DFT results

Task: estimate the DFT (PBEsol) result for a neutral Ni vacancy (next to 2 Co, 4 Ni and 6 Pt) in CoPt4Ni3 (C2/m) (24-atom cell, from the pure elements).
Answer: formation energy E$_{f}$ 1.24 eV

Task: estimate the DFT (PBEsol) result for the SrPdMnGe$_{2}$(1 0 0) surface (#119) (8.5 Å film).
Answer: density of states N(E) averaged over approximately E$_{F}$ ± 0.2 eV 0.449 states/eV per atom, spin polarisation of the electronic states near the Fermi level 26.40 % and maximum site-projected spin moment 3.413 μ_B

Q: What does DFT-LDA give for ordered W$_{0.5}$Mo$_{0.5}$Ge$_{0.5}$Si$_{1.5}$ (#99)?
A: The density of states N(E) averaged over approximately E$_{F}$ ± 0.4 eV is 0.157 states/eV per atom.

Q: What does r2SCAN+rVV10 give for a titanium-for-chromium substitution (site 1 of 3) in W$_{5}$Cr$_{3}$N$_{8}$ (#156) (16.7% Ti)?
A: The density of states N(E) averaged over approximately E$_{F}$ ± 0.4 eV is 0.397 states/eV per atom, the spin polarisation of the electronic states near the Fermi level is 14.64 %, the net spin magnetic moment per cell is 10.2 μ_B and the maximum site-projected spin moment is 1.815 μ_B.

Q: What does DFT-LDA give for the Ag$_{3}$AsSe$_{4}$(1 0 0) surface (#31) (15.9 Å film) (remark: doubtful: it includes the strain energy of another functional's geometry)?
A: The E$_{surf}$ is 0.34 J m⁻².

Task: estimate the DFT (PBEsol) result for the (11-20) surface of Gd2CCl (R-3m) (5.5 Å film).
Answer: density of states N(E) averaged over approximately E$_{F}$ ± 0.2 eV 0.597 states/eV per atom, spin polarisation of the electronic states near the Fermi level -3.53 % and maximum site-projected spin moment 7.012 μ_B

Task: estimate the HISS result for the (010) surface of CaCuBi (Pnma) (11.5 Å film).
Answer: theoretical lowest direct bandgap 0.416 eV

Task: estimate the MACE-MPA-0 (machine-learned potential) result for NbTa5W3 (Imm2).
Answer: B$_{0}$ 252 GPa